First-principles data

r²SCAN run on Cu5Y3 (space group Cmcm) finished: bulk modulus = 77 GPa
r²SCAN run on Mg16Al13 (space group I-43m) finished: bulk modulus = 54 GPa
r²SCAN run on Rh3Re2Ta (space group P2/c) finished: bulk modulus = 312 GPa
r²SCAN+rVV10 run on Mg4AlSbTe4 (space group I-4) finished: bulk modulus = 39 GPa
r²SCAN+rVV10 run on Sr2Cs3F7 (space group I4/mmm) finished: bulk modulus = 40 GPa
r²SCAN run on Ni11OsP4 (space group P1) finished: bulk modulus = 230 GPa
r²SCAN run on TlLaO3 (space group P63cm) finished: bulk modulus = 124 GPa
r²SCAN+rVV10 run on Mg6Ca12Sb4As2S9 (space group C2/m) finished: bulk modulus = 54 GPa
r²SCAN run on GaIrGe (space group F-43m) finished: bulk modulus = 149 GPa
r²SCAN+rVV10 run on Zn3O2H2S2 (space group Fdd2) finished: bulk modulus = 71 GPa
r²SCAN run on Hf3SiN (space group Cmcm) finished: bulk modulus = 186 GPa
r²SCAN run on GdO (space group P3m1) finished: bulk modulus = 96 GPa
r²SCAN run on WLaCaLiO6 (space group P-1) finished: bulk modulus = 101 GPa
r²SCAN run on BiSr2LiSe (space group P63/mmc) finished: bulk modulus = 37 GPa
r²SCAN+U run on ordered Ni2Sn0.125Si0.875O4 (space group P-43m) finished: bulk modulus = 217 GPa
r²SCAN+rVV10 run on IrSr3O6 (space group R-3) finished: bulk modulus = 103 GPa
r²SCAN+U+rVV10 run on Fe4GeB4O20S2 (space group P-3) finished: bulk modulus = 82 GPa
r²SCAN+rVV10 run on HfAgCsTe3 (space group Cmcm) finished: bulk modulus = 29 GPa
r²SCAN run on AlGa26NbTi8SrO5 (space group I4mm) finished: bulk modulus = 122 GPa
r²SCAN run on Sr4Zr2GeSiO12 (space group R-3) finished: bulk modulus = 189 GPa
r²SCAN run on Be16NiSi16As32 (space group P1) finished: bulk modulus = 83 GPa
r²SCAN run on Zr3C2Sb (space group P63/mmc) finished: bulk modulus = 163 GPa
r²SCAN run on Ir2Ru4Pt3Cu3O24 (space group Immm) finished: bulk modulus = 239 GPa
r²SCAN run on Au6AgCu4Pd (space group Pmmm) finished: bulk modulus = 153 GPa